Calculated properties

crystal; symmetry; case; method; remark; result
tetragonal Ca₂CuO₂F₂; No. 139; -; r2SCAN; -; average volume per atom 12.7 Å3/atom
hexagonal Ti₂CuAg₃; No. 187; -; LDA (VWN); -; electronic density of states near the Fermi level (within about 0.2 eV) 0.775 states/eV per atom
Al3GaTiO8; Cm; -; PBEsol; -; static dielectric constant ε0 29.2
monoclinic SbInSe₂; No. 8; -; LDA; doubtful: it includes the strain energy of another functional's geometry; formation energy per atom -0.23 eV atom⁻¹
tetragonal Mg₂SnSiN₄; No. 121; at 20 gigapascals; PBEsol; -; average volume per atom 10.9 Å3/atom
cubic TaIrTiAl; No. 216; -; HSE06; not the ground state; net spin moment 0.75 μ_B/atom
orthorhombic Mg₂ZnCdPt₂O₈; No. 44; under uniaxial strain of +0.5% in the [010] direction; DD-RSH-CAM; -; calculated E_gap 4.00 eV
tetragonal Cu₂GaBS₄; No. 82; under uniaxial strain of +4.5% in the [100] direction, other dimensions fixed; PBEsol; -; "strain energy 14.04 meV atom⁻¹; uniaxial stress σ (positive in tension) 6.109 GPa"
tetragonal B₇N₅P₂; No. 119; -; PBEsol; doubtful; static dielectric constant ε0 10.1
monoclinic Na₂Hf₂O₅; No. 12; under uniaxial strain of -0.75% in the [100] direction; SOGGA; -; calculated lowest direct bandgap 3.462 eV
Sr3Ca3Pt3AgAu2; C2; -; HSE06; -; formation energy per atom -0.74 eV atom⁻¹
wurtzite MgTe; P63mc; -3% uniaxial strain along [11-20]; PBEsol; -; "lowest ω_opt(Γ) (< 0 if imaginary) 34.10 cm⁻¹; mean electronic dielectric constant ε∞ 5.616; directionally averaged long-wavelength refractive index 2.370"
tetragonal ZrGeSb; No. 129; -; HSE06; -; average volume per atom 20.9 Å3/atom
rhombohedral Y₄Al₃N₇; No. 160; -; PET-OMat-S (machine-learned potential); -; lowest ω_opt(Γ) (< 0 if imaginary) -61.15 cm⁻¹
monoclinic B₂AlInPAs₃; No. 8; -; r2SCAN; -; "average distance from Al to its 4 nearest neighbors 2.382 angstrom; average distance from In to its 4 nearest neighbors 2.491 angstrom"
monoclinic MgZnCd₂S₃Se; No. 8; -; PBEsol; -; electron band mass 0.14 m0